DFT results

Compound, System, Theory, Remark, Result
the reaction Al(CH3CH(CH2)CH3)3I* → Al(CH3CH(CH2)CH3)2I* + CH3CH(CH2)CH3* on Al/Cu-terminated θ-CuAl2(101), -, optB88-vdW//rev-vdW-DF2, this method puts whole depositions too far uphill, "reaction energy E_rxn, non-interacting separate adsorbates -0.48 eV"
the reaction SiCl* → Cl* + Si* on Si-terminated NbSi2(10-12) precovered with 3.9 N per nm², 1.53 nm² cell, RPBE//rev-vdW-DF2, not checked against measurements; the surface itself rearranges; the layer rearranges into a lower form than its reference; the layer has a lower arrangement that the search missed; the search may have missed a lower arrangement of the layer, "reaction energy E_rxn, non-interacting separate adsorbates 0.27 eV"
CpIr(COD)* + O* -> CpIr(cyclo[CCH₂CH₂CHCHCH₂CH₂CH])* + OH* on iridium(100), "cod: 1,5-cyclooctadiene", r²SCAN+rVV10//rev-vdW-DF2, "this method puts whole depositions too far uphill; an adsorbate's ring lies on the surface, and has nearly left its metal", "reaction energy E_rxn, non-interacting separate adsorbates -3.71 eV"
"hydroxylated α-Al2O3(0001), with 15.3 bridging OH per nm²", "reaction O-H* + (O)2Si(OEt)2* → (O)3Si(OEt)* + EtOH (later ligand exchange; following O-H* + Si(OEt)4 → O-Si(OEt)3* + EtOH and then O-H* + O-Si(OEt)3* → (O)2Si(OEt)2* + EtOH; the grafted Si is bonded to two O of the surface), 1.37 nm² cell", RPBE//r²SCAN+rVV10, not checked against measurements, "ΔE_rxn (to separated products) 0.08 eV; E_rxn to the separated products, at the best site found 0.05 eV; reaction energy excluding product desorption 0.21 eV; gaseous product desorption energy -0.13 eV"
dimer-reconstructed Si(100)-(2×1) surface with each dimer atom capped by one Cl, "etch step Cl(g) → Cl (on its neighbour Si), with the surface's C-Si (the named bond) parted (the first reaction of Cl• near the C-Si dimer bond of (*Si)2(*SiCl)CCl; C in place of the reacting Si atom), surface unit cell of 1.18 nm²", rev-vdW-DF2//r²SCAN+rVV10, not checked against measurements; its electronic state is in doubt; without the halogen atom's spin-orbit coupling, reaction energy relative to the separated reactants -2.22 eV
reaction Al(C2H5)(EtCp)* → Al(C2H5)* + (EtCp)* on Al/Ru-terminated RuAl(110), -, r²SCAN+rVV10//rev-vdW-DF2, "this method puts whole depositions too far uphill; an adsorbate's ring lies on the surface, and has nearly left its metal; the slab's lower magnetic state isn't used", "reaction energy E_rxn, non-interacting separate adsorbates -0.55 eV"
SiH₄* + Br* → SiH₃* + HBr* on the Si-terminated HfSi(210) surface (b < c < a), -, r²SCAN+rVV10//rev-vdW-DF2, not checked against measurements, "reaction energy E_rxn, non-interacting separate adsorbates 1.48 eV"
the reaction Al(Me-amd)I2* → AlI2* + Me-amd* on Al-terminated Ni2Al3(10-11), "Me-amd: N,N'-dimethylacetamidinate", r²SCAN+rVV10//rev-vdW-DF2, this method puts whole depositions too far uphill; an adsorbate has partly split, "reaction energy E_rxn, non-interacting separate adsorbates -0.03 eV"
reaction C2H2* → 2 CH* on Sc/Si-terminated ScSi(010) (axes c < a < b), -, rev-vdW-DF2, not checked against measurements, "reaction energy E_rxn, non-interacting separate adsorbates 0.28 eV"
"hydroxylated rutile SnO2(110), with 4.7 terminal OH and 4.7 bridging OH per nm²", "reaction O-H* + O-Sn(tBu)(NMe2)2* → (O)2Sn(tBu)(NMe2)* + HNMe2 (later ligand exchange; following O-H* + Sn(tBu)(NMe2)3 → O-Sn(tBu)(NMe2)2* + HNMe2; the grafted Sn is bonded to one O of the surface), 1.29 nm² cell", HSE06-D3(BJ)//r²SCAN+rVV10, not checked against measurements; sensitive to the slab's thickness, "energy of reaction to the separated products 0.31 eV; reaction energy including product desorption, at the best site found 0.16 eV; reaction energy, final state = products on the surface before desorption -0.41 eV; product desorption energy 0.71 eV"
reaction Ru(PhEt)(chd)* + O* → Ru(PhEt)* + cyclo[CH(O)CH2CH2CHCHCH]* on Ru(10-11), "PhEt: ethylbenzene, chd: 1,3-cyclohexadiene", r²SCAN+rVV10//rev-vdW-DF2, "this method puts whole depositions too far uphill; an adsorbed state has a lower form, perhaps behind a barrier", "reaction energy E_rxn, non-interacting separate adsorbates -2.15 eV"
Si₂₈B₂₄N₅₄C₈H₁₀ model of amorphous SiBCN with 8 at.% hydrogen, "reaction B-N + CH3OH → B-OCH3 + H-N of one molecule with one B-N bond, lowest of all such bonds tested", r²SCAN on r²SCAN+rVV10 geometries, the same calculation in r2SCAN+rVV10 missed its lab check on reaction energies; the glass is a bond-switching model; this glass's gap and easiest reactions may be those of defects; the attacked bond doesn't fully break, reaction energy relative to the gas-phase molecule and the pristine glass (negative = exothermic) -2.12 eV
pristine Co(0001) surface, "reaction ZnEt2 → ZnEt* + Et* (dissociative adsorption), surface cell area 0.84 nm²", r²SCAN+rVV10, not checked against measurements, reaction energy from separated reactants to product -2.31 eV
reaction Hf(CpH)Cl* → HfCl* + CpH* on Hf/N-terminated HfN(100), -, optB88-vdW//rev-vdW-DF2, this method puts whole depositions too far uphill, "reaction energy E_rxn, non-interacting separate adsorbates 0.92 eV"
CH₃OH* → CH₂OH* + H* on Rh(211) precovered with 2.8 CH₂CHCH₂/nm², 1.07 nm² surface supercell, RPBE//rev-vdW-DF2, not checked against measurements, "reaction energy E_rxn, non-interacting separate adsorbates 0.23 eV"
reaction Mo(CH₃)Cl₄* + H* → MoCl₄* + CH₄* on the Mo(111) surface, -, r²SCAN+rVV10//rev-vdW-DF2, this method puts whole depositions too far uphill, "reaction energy E_rxn, non-interacting separate adsorbates 0.56 eV"
reaction Zr(CH3O)(MeCp)* → Zr(CH3O)* + (MeCp)* on Si-terminated ZrSi2(021) (axes c < a < b), -, r²SCAN+rVV10//rev-vdW-DF2, this method puts whole depositions too far uphill, "reaction energy E_rxn, non-interacting separate adsorbates 1.15 eV"
Al(CH₃)₃Cl_ads + NiCl_ads → Al(CH₃)₂Cl_ads + Ni(CH₃)Cl_ads over Ni(111), -, r²SCAN+rVV10//rev-vdW-DF2, this method puts whole depositions too far uphill; a bond is so stretched that an adsorbate may be little more than its pieces; a pose with a barely broken bond is lower, "reaction energy E_rxn, non-interacting separate adsorbates -0.31 eV"
a-AlOF, "ligand transfer F* + HCOOH → HCOO* + HF, which hands HCOO to a top Al atom (originally bonded to 4 F and 2 O), surface unit cell of 1.39 nm²", r²SCAN+rVV10, not checked against measurements; one site of one small amorphous model; other bonds change too; the product has a lower form; the starting site has a lower form, "energy change of reaction, separated reactants to products after desorption 1.41 eV; E_des of the gaseous product 1.79 eV"
the reaction PH* → H* + P* on Co/Si-terminated CoSi2(110), -, r²SCAN+rVV10//rev-vdW-DF2, not checked against measurements, "reaction energy E_rxn, non-interacting separate adsorbates -0.58 eV"
reaction SiH₂I₂* → SiHI₂* + H* on Si-terminated IrSi(011) (axes b < a < c) precovered with 8.3 I per nm², 1.57 nm² surface supercell, rev-vdW-DF2, "not checked against measurements; the layer rearranges into a higher form than its reference, and a lower one may exist; an adsorbed state may be short-lived", "reaction energy E_rxn, non-interacting separate adsorbates 0.75 eV"
β-Si₃N₄(0001) with surface group densities of 6.0 nm⁻² for NH₂ and 6.0 nm⁻² for NH, "etch step (*N)2SiF2 + PF3(g) → (*N)SiF3 + *N(PF2) (PF3 breaking the Si-N back bond; once the site has reacted with 1 HF; the site also has a dative bond to *NH2), 1.50 nm² supercell", r²SCAN+rVV10, not checked against measurements; other bonds change too, product energy relative to the separated reactants 0.84 eV; ΔE_r for the best of the sites examined (separated reactants to product) 0.21 eV
Hf₂Si₂O₅N₂ (amorphous), "reaction Si-N + HBr → Si-Br + H-N of one molecule with one Si-N bond, at one 1.75 Å bond picked for a low transition state and as typical, with the attacked Si bonded to 2 O and 2 N, and the leaving N to 3 Si at angles of 110° and 120° to the bond", PBE0-D3(BJ) on r²SCAN+rVV10 geometries, the same calculation in r2SCAN+rVV10 missed its lab check on reaction energies; a learned potential made the glass; other bonds change too; the search is unsure in glasses with a metal; the attacked bond doesn't fully break, reaction energy relative to the gas-phase molecule and the pristine glass (negative = exothermic) 0.69 eV
As₂Se₃ (amorphous), "reaction Se-Se + H2 → Se-H + H-Se of one molecule with one Se-Se bond, representative site, Se–Se bond 2.36 Å, attacked Se bound to 1 Se and 1 As, leaving Se bound to 1 Se and 1 As at 108° to the bond", PBE0-D3(BJ) on r²SCAN+rVV10 geometries, the same calculation in r2SCAN+rVV10 missed its lab check on reaction energies; a learned potential made the glass, reaction energy relative to the gas-phase molecule and the pristine glass (negative = exothermic) -0.04 eV